Simulation summary

Formula	Symmetry	Functional	net magnetization [μB/atom]
MnRuRhGe (manganese ruthenium rhodium germanide)	F4̄3m	r2SCAN	1.02